Calculated properties

Q: What does r²SCAN give for Cr on Al's site in wurtzite AlN [P63mc] (neutral, 3 unpaired electrons)?
A: The on-site force constant of Cr (softest direction) is 17.1 eV/Å², the on-site force constant of Cr (intermediate direction) is 17.8 eV/Å² and the on-site force constant of Cr (stiffest direction) is 22.1 eV/Å².

Task: estimate the HSE result for chromium replacing carbon in 3C-CSi (net charge +2 e, 2 unpaired e⁻, Cr relaxed off-site as in an interstitial-vacancy complex) (remark: from a small supercell, whose images affect the defect strongly; the force constants are rough).
Answer: on-site force constant of Cr (softest direction) 14.4 eV/Å², on-site force constant of Cr (intermediate direction) 27.1 eV/Å² and on-site force constant of Cr (stiffest direction) 29.7 eV/Å²